DFT results

We ran HSE06//r2SCAN+rVV10 on H/a-InGaZnO₄ (12.0 atoms nm⁻² adsorbed on the clean surface) (cell area 1.16 nm²) (remark: a rebuilt layer, which a real surface needn't reach; one patch of a glass that a learned potential made) and found that its Ev of the slab's upper half relative to E_vac is -5.62 eV and its E_CBM − E_vac for the slab's top half is -2.73 eV.

We ran r2SCAN+rVV10 on pristine β-Si₃N₄(101̄0) (cell area 1.32 nm²) and found that its Ev of the slab's upper half relative to E_vac is -5.14 eV and its E_CBM − E_vac for the slab's top half is -3.24 eV.

We ran r2SCAN+rVV10 on the hydroxylated (010) face of beta-Ga₂O₃, originally bearing 5.8 terminal and 5.8 bridging OH per square nanometer, of which 2.9 per square nanometer are replaced by fluorine (cell area 1.37 nm²) and found that its Ev of the slab's upper half relative to E_vac is -7.64 eV and its E_CBM − E_vac for the slab's top half is -4.20 eV.

When fluorinated wurtzite ZnO(0001) (5.6 bridging F/nm²) after substitution of 2.8 O/nm² by 2 F each (cell area 1.08 nm²) is calculated with HSE06//r2SCAN+rVV10 (remark: a rebuilt layer, which a real surface needn't reach; the polar slab has an unscreened field), the Ev of the slab's upper half relative to E_vac is -8.24 eV and the E_CBM − E_vac for the slab's top half is -5.25 eV.

When a rearranged form of α-cristobalite SiO2(101) with NH2, after replacing 3.7 NH2 per nm² by Cl (cell area 1.63 nm²) is calculated with r2SCAN+rVV10 (remark: the surface is metastable, as it has a lower form), the Ev of the slab's upper half relative to E_vac is -6.92 eV and the E_CBM − E_vac for the slab's top half is -1.48 eV.

When the 2×1-reconstructed Si₀.₅Ge₀.₅(100) surface, one H per dimer atom, after 0.8 H per square nanometre are replaced by I (cell area 1.23 nm²) is calculated with HSE06//r2SCAN+rVV10 (remark: one random arrangement of the alloy; r2SCAN+rVV10 missed its lab check on level shifts), the Ev of the slab's upper half relative to E_vac is -5.55 eV and the E_CBM − E_vac for the slab's top half is -3.72 eV.

When the hydroxylated monoclinic HfO₂(001) surface bearing 7.6 bridging OH/nm², after 7.6 OH/nm² were substituted by Br (cell area 1.05 nm²) is calculated with r2SCAN+rVV10, the Ev of the slab's upper half relative to E_vac is -7.13 eV and the E_CBM − E_vac for the slab's top half is -3.68 eV.

When bare α-Al2O3(0001) (1.37 nm² cell) is calculated with HSE06//r2SCAN+rVV10, the Ev of the slab's upper half relative to E_vac is -7.37 eV and the E_CBM − E_vac for the slab's top half is -1.19 eV.